First-principles data

compound & symmetry & system & method & remark & result \\
\hline
Ca-doped GaSb (F-43m, 5.5×10²⁰ cm⁻³, 3.12% of Ga sites substituted) & - & neutral dopant array, unrelaxed cell (undoped r2SCAN+rVV10 lattice), site symmetry 3m, SOC off & TASK on r2SCAN geometries & the same calculation in HSE06 missed its lab check; another form is close in energy, and other methods may prefer it & computed change in E$_g$ with doping (host-like valence edge to host-like conduction edge) -0.007 eV \\
amorphous InGaZnO_x (In/Ga/Zn molar ratio 5/1/3) & - & O atom (bonded to 3 In and 1 Zn; 2.89 Å from the defect) at an O vacancy (charge +2; the missing O was bonded to 2 In and 2 Zn; nearest metals In at 2.1 Å, Zn at 2.2 Å, In at 2.6 Å, Zn at 2.8 Å and In at 3.4 Å) & HSE06 on r2SCAN geometries & such values missed their lab check; a learned potential made the glass & oxygen-17 quadrupolar coupling C_Q -2.96 MHz \\
the aqueous oxidation of the Si-Si bond of SiF3-SiH3 (a cluster model of silicon) by H2O2 with HCl & - & 3 further explicit waters, etchant at 1 mol/L, its parts already together, multistep oxidation & ωB97M-V/SMD//B3LYP-D4 & this method missed its lab check; in ωB97M-V/SMD it lies below a neighboring minimum, so is no barrier from that side & Gibbs free energy of the first transition state (Si-O bond formation and H transfer) relative to the separated reactants at 25 °C 44.8 kJ mol⁻¹ \\
an O vacancy near the interface of amorphous La2O3 on amorphous SiO2 & - & 4.9 Å into the amorphous La2O3 from interface 1, at a site bonded to 4 La, Fermi level at the VBM of amorphous La2O3, against O2 molecules & HSE06 & one site in one model; includes a wider rearrangement of the stack; not converged with the cell's size; a lower structure may be missing; not checked against measurements & E$_f$ (q = +2) -2.06 eV \\
gas-phase conversion of SnCl$_2$ to Sn(CH$_3$S)Cl via protonolysis by CH$_3$SH with release of HCl & - & - & CCSD(T)//ωB97X-D3(BJ) & the same calculation in ωB97M-V missed its lab check on activation energies; the saddle lies below the separated products; its basis overbinds saddles with such heavy atoms, so the barrier is probably too low & activation enthalpy ΔH‡ at 298 K for the singlet pathway from isolated reactants 10.4 kJ mol⁻¹ \\
SiH$_3$CH$_3$* ⟶ SiH$_2$CH$_3$* + H* on a 7.6 nm⁻² F-precovered, Si-terminated PtSi(011) surface (b < a < c) & - & periodic surface cell of 1.58 square nanometres & harmonic transition-state theory on RPBE//rev-vdW-DF2 & the layer has a lower arrangement that the search missed; the saddle has no imaginary mode on a rigid slab; the surface itself rearranges; counts from the reactant's rearranged layer; the top may be too high, as its layer is in a higher form than the reactant's; may include a further rebuilding of the surface; any barrier to entering the layer is left out & log10 of the reactive sticking coefficient at 300 °C, neglecting site blocking by the layer -13.1 \\
MgZnO2 (Pmc21) with In on 3.12% of the Mg sites (6.6×10²⁰ cm⁻³) & - & ordered alloy, periodic array of neutral dopants, at the undoped r2SCAN lattice, no spin-orbit coupling & LAK on r2SCAN geometries & not checked against measurements & band velocity at E$_F$ normalised to the undoped value after correction for band folding by the dopant array 0.94; band-unfolding weight on the Fermi surface 77 %; indium admixture in the band at the Fermi energy 15 %; pre-doping band weight on the replaced atom at E$_F$ 0.3 % \\
alpha-GaN & - & substitutional Mg impurity at the Ga site adjacent to a substitutional Si impurity at the Ga site (MgGa–SiGa), charge 0, C1 symmetry, local vibrational mode: the 8th highest of 9, in a phonon gap & r2SCAN & its lab check passed, but had no case like this & ²⁸Si→³⁰Si isotope shift of the harmonic frequency for the defect's Si atom -5.8 cm-1 \\
zinc-blende InP & - & substitutional N impurity at the P site adjacent to a missing In atom (NP–VIn), charge -2, spin 1/2, about Cs symmetry, nucleus: P with 4 In at 2.56 to 2.58 Å, 4.04 Å from the atom with the most spin & r2SCAN on HSE06 geometries & - & net spin within the atom's Voronoi cell 0.042 electrons \\
monoclinic ZrO$_2$ & P2$_1$/c & substitutional Cl impurity at the O site adjacent to a substitutional Mg impurity at the Zr site (ClO–MgZr), charge state +3, at the O site coordinated by 3 Zr at 2.05–2.16 Å & r2SCAN & - & Bader charge on a single O atom at 4.0 Å from the defect centre -1.31 e; average Bader charge of 2 O atoms 4.1 Å from the defect center -1.34 e; Bader charge on a single O atom at 5.4 Å from the defect centre -1.33 e \\
amorphous HfO2 on amorphous InGaZnO4 & - & O atom (bonded to 3 Hf at 2.03 to 2.24 Å; 2.5 Å from the defect's centre; 3.3 Å into the amorphous HfO2 from the interface) at an O vacancy (charge 0; 1.9 Å into the amorphous HfO2 from the interface) in a stack & HSE06 ΔSCF & atoms' shifts narrowly missed their lab check; one small model of the interface; includes a wider rearrangement of the stack; atoms move off their sites; the carrier is trapped on other atoms nearby & O 1s core-electron binding energy shift (ΔCEBE), zeroed at the interior average of the amorphous HfO$_2$ film without the defect -0.27 eV \\
Co(PF$_3$) on Co/Si-terminated CoSi$_2$(110) & - & - & rev-vdW-DF2 & - & total net Bader charge summed over the adsorbate atoms -0.19 e; adsorption-induced work function change at a coverage of one adsorbate per 1.21 nm² 0.05 eV; highest harmonic vibrational frequency of the adsorbate 823 cm-1 \\
Ru_W–H_ad complex in free-standing monolayer 2H-WS$_2$ & - & - & HSE06 & not checked against measurements & pairing energy (neutral pair from neutral constituents, positive = bound) 1.73 eV \\
single Mo adatom on the Al_0.75Ru_0.25 top layer of Al(111) & - & - & PBEsol & not checked against measurements; a lower route may have been missed; a lower site may have been missed; the adatom is metastable, as it's lower once it enters or rearranges the surface; the adatom is partly embedded, or the surface buckles under it; functionals disagree on its spin; the added element's arrangement is assumed & E$_a$ for hopping along the fast-diffusion direction 2.651 eV; adatom–surface atom exchange barrier, E$_{ex}$ 0.181 eV \\
TiSi$_2$ & Fddd & free-standing 0.87 nm thick (111) film, a<b<c axis convention, 14 atomic layers, both sides ending in Si with the cut 0.28 Å above the next Si layer, ordered layer of adsorbed Cl (4.4 atoms/nm²) on the top surface & RPBE on rescaled r2SCAN geometries & this method missed its lab check on elements' work functions & average work function of the top and bottom surfaces 4.83 eV \\
CH$_3$OH* dissociation into CH$_3$* and OH* on O-precovered Mo(110) (8.0 O/nm²) & - & periodic surface cell of 1.12 square nanometres & optB88-vdW//rev-vdW-DF2 & the same calculation in rev-vdW-DF2 missed its lab check on clean surfaces' barriers & forward activation barrier from the adsorbed reactant 1.14 eV; reverse E$_a$ relative to isolated adsorbed products 2.32 eV; coverage-induced shift of the transition-state energy from its clean-surface value, both relative to the gas phase 0.02 eV \\
reaction Hf(CH3O)(MeCp)* → Hf(CH3O)* + (MeCp)* on Si-terminated HfSi(210) (axes b < c < a) & - & - & rev-vdW-DF2 & this method missed its lab check; DFT didn't follow the whole path & forward activation barrier from the adsorbed reactant 2.08 eV \\
added Ni atom in a-Si:H (H content 10 at.%) & - & defect charge -1, energetically preferred site of each cell, arithmetic mean over cells & r2SCAN & this method missed its lab check; a learned potential made the glass & d$_{NN}$ of Ni 2.01 angstrom \\
regular Si-O bond near the interface of HfO2/nitrided SiO2 on Si(001) & - & 1.4 Å into the amorphous SiO2 from interface 2, the first interface of SiO2 with HfO2, total charge 0, reaction: among the atoms of Si-O + a free H atom, a step that breaks Hf-O and Hf-O and forms Hf-O, Hf-O, Hf-O and O-H & HISS + transition-state theory with a kT/h prefactor & one path at one site in one model; a more direct path may be much lower; the path may cross electronic states; may include a change elsewhere in the stack; not checked against measurements & common logarithm of the forward rate coefficient in s⁻¹, with zero-point correction, at 125 °C -4.3; common logarithm of the forward rate coefficient in s⁻¹, with zero-point correction, at 400 °C 3.0 \\
H-passivated Ge(001)-(2×1) & - & reaction Ge2H6(g) + H* → GeH3* + GeH4(g) (exchange with a surface group; the molecule's Ge atom gives one of its own H atoms to the leaving group, and takes the surface's) at a surface Sn atom next to Ge, 2.56 nm² simulation cell & ωB97M-V//r2SCAN+rVV10 & not checked against measurements; a lower path may exist; the path's product lies well above the lowest & reverse barrier height with respect to the products in their adsorbed state 0.68 eV \\
VSi2 & P6222 & interstitial O, most stable site, O next to 2 Si and 2 V & r2SCAN & rough, from a coarse k-mesh & defect relaxation volume 11.4 Å^3 \\
the aqueous cleavage of the Si-O bond of Si(CH2CH2CF3)(CH3)2-OSiH3 (a cluster model of a silylated oxide or low-k film) by F⁻ & - & 3 further explicit waters, etchant at 1 mol/L, associative path & ωB97M-V/SMD//B3LYP-D4 & this method missed its lab check & Δ‡G at 25 °C (greatest increase from the reactants or any preceding local minimum) 85.1 kJ mol⁻¹; base-10 logarithm of the per-bond Eyring rate in s⁻¹ at 25 °C and an etchant concentration of 1 mol L⁻¹ -2.1; log k$_2$ (Eyring, per bond, k$_2$ in M⁻¹ s⁻¹, 25 °C, infinite dilution) -2.1 \\
second transition state in the aqueous cleavage of the Si-H bond of Si(SiH3)(SnH3)(OH)-H (a cluster model of SiGeSn) by HF2⁻ & - & 3 further explicit waters, etchant at 1 mol/L, associative path; at this point: Si-H breaks and H transfer & B3LYP-D4/C-PCM & - & Si–H(leaving group) distance 1.814 angstrom; imaginary-mode frequency ν$_i$ (magnitude) 248 cm-1 \\
amorphous In-Ga mixed oxide with a molar In-to-Ga ratio of 2:1 & - & O atom (bonded to 2 In and 2 Ga at 2.03 to 2.25 Å), sample 4, generated by quenching, no defect introduced & r2SCAN with semicore states & such values missed their lab check; a learned potential made the glass; the sign means little, as η is near 1 & oxygen-17 quadrupolar coupling C_Q 1.09 MHz \\
amorphous Ga-Zn oxide (Ga:Zn = 2:1) & - & Zn atom (with a share of the trapped electrons; neighbours O at 1.99 and 2.04 Å; nearest metal Zn at 2.38 Å; 2.75 Å from the defect) at interstitial H (charge -1; as a hydroxyl; nearest metals Ga at 2.4 Å, Zn at 2.6 Å, Zn at 2.7 Å, Zn at 3.1 Å and Ga at 3.2 Å) & LAK ΔSCF on r2SCAN geometries & not checked against measurements; a learned potential made the glass; metals trap two of the electrons; without the cell's charged background, about 0.2 eV higher per unit of positive charge & Zn 2p core-level shift (CLS) from the mean Zn binding energy in the pristine film 0.05 eV \\
substrate-free film of 5 cation planes cleaved parallel to (111) from a rhombohedral HfO$_2$ crystal (R3) & - & 5.1 × 5.1 × 5.1 Å indexing cell, 1 HF adsorbed per 44 Å² cell on both top and bottom faces, faces labelled by as-cut polarization & PBEsol on r2SCAN+rVV10 geometries & not checked against measurements; the film left that phase as it relaxed, and what it became depends on the search & surface excess energy per unit area relative to the parent crystal and gaseous HF at 0 K, averaged over both sides 0.186 J/m^2; energy with respect to the bulk monoclinic (P21/c) phase and isolated HF at 0 K 243.7 meV per cation \\
diamond(100)-(2×1), with one H on each dimer atom & - & etch step (*C)2(*CH)CH + H(g) → (*C)2CH2 + *CH• (H• breaking the C-C dimer bond), 1.01 nm² cell & RPBE//r2SCAN+rVV10 & not checked against measurements & adsorption energy E$_{ads}$ prior to reaction, with negative values for exothermic adsorption 0.08 eV; ΔE from the separated reactants to the product -0.40 eV \\
amorphous In-Ga-Zn oxide (In:Ga:Zn = 5:1:6) & - & O atom (bonded to 1 In and 3 Zn at 2.01 to 2.21 Å), defect-free, quenched sample 7 & LAK on r2SCAN geometries & such values missed their lab check; a learned potential made the glass & oxygen-17 quadrupolar coupling C_Q -1.79 MHz \\
amorphous InGaZnO$_4$ (a-InGaZnO$_4$) & - & Ga atom (bonded to 4 O; to 5 O without the defect; 2.02 Å from the defect) at an O vacancy with one H 2.3 Å away (charge +1; as H on metal; the missing O was bonded to 1 In, 1 Ga and 2 Zn; the metals nearest to the vacant site are Ga at 2.0 Å, Zn at 2.2 Å, Zn at 2.4 Å, In at 3.0 Å and Ga at 3.1 Å) & LAK on r2SCAN geometries & such values missed their lab check; a learned potential made the glass & C_Q (e²qQ/h) of ⁷¹Ga 32.2 MHz \\
fluorinated (0001) surface of α-Al$_2$O$_3$, with terminal and bridging F at 5.1 and 5.1 nm⁻² respectively & - & etch step *AlF2 + *O + HF(g) + HF(g) → *AlF2-F + *O-H + HF(g) (HF splitting its H-F bond over AlF2 and O, with a second HF as the proton's relay), lateral cell size: 1.37 nm² & HSE06-D3(BJ)//r2SCAN+rVV10 & not checked against measurements; a barrierless path may exist; a higher saddle may lie on the way; the molecule first splits at other atoms; the product isn't quite the equation's; the saddle covers only a later part of the step; the saddle covers only part of the step & back-reaction barrier from an intermediate 0.24 eV \\
zirconium at the asymmetric Σ9 (111)/($\bar{1}$$\bar{1}$5)[1$\bar{1}$0] tilt boundary in face-centered cubic copper & - & areal solute density 1/1.00 nm⁻² & RPBE & only its sign in r2SCAN was checked against measurements & Rice-Wang change in work of separation per solute atom, solute at its most stable site on either fracture surface (negative if embrittling) 0.38 eV \\
O vacancy with 2 H atoms added near the interface between SiO$_2$ and the polar faces of Al$_{0.25}$Ga$_{0.75}$N & - & amorphous SiO$_2$ on Al$_{0.25}$Ga$_{0.75}$N(0001) (metal polarity), interface 1, 1.0 Å into the SiO$_2$ & HSE06 & one site in one model & M$_{tot}$ (spin) for charge state +1 1 Bohr magnetons; largest atomic Hirshfeld spin population, on Ga, charge state +1 0.33 Bohr magnetons \\